Computed values

- PtPdBa<sub>2</sub>S<sub>12</sub> (space group P-1): DFT-PBEsol volume 28.5 Å³ per atom
- AlPt<sub>5</sub>Si (space group P4/mmm), substitutional cadmium on the aluminum site (Cd<sub>Al</sub>), 1 of 4 replaced: BLYP density of states within about 0.4 eV of the Fermi level 0.481 states/eV per atom
- Zn<sub>3</sub>Ni<sub>2</sub>Nb (space group P4/mmm), (110) facet, 8.1 Å thick film: DFT (r2SCAN) mean distance to the nearest neighbour 2.483 Å, distance between the film's outermost nuclei 6.335 Å, shortest distance between two atoms 2.405 Å
- ordered Hf<sub>0.75</sub>Zr<sub>0.25</sub>S<sub>2</sub>, substitutional tellurium on the sulfur site (Te<sub>S</sub>) (next to 2 Hf and 1 Zr) in a sheet, 1 of 24 replaced: TPSS electron affinity 5.16 eV
- PdCo, (0001) surface slab, parent-cubic {111} orientation, with a thickness of about 8 Å: DFT (LDA) net moment 1.01 μB per atom
- AlHf<sub>2</sub>N (space group R-3m), (11-20) facet, 4.7 Å thick film: DFT (r2SCAN) mean distance to the nearest neighbour 2.304 Å, distance between the film's outermost nuclei 3.103 Å, shortest distance between two atoms 2.082 Å
- ScAsSe (space group Pnma), (001) facet, 9.0 Å thick film: HISS calculated smallest direct gap 1.004 eV
- AuNb<sub>5</sub> (space group Cmmm): MS-PBEl density of states within about 0.4 eV of the Fermi level 0.919 states/eV per atom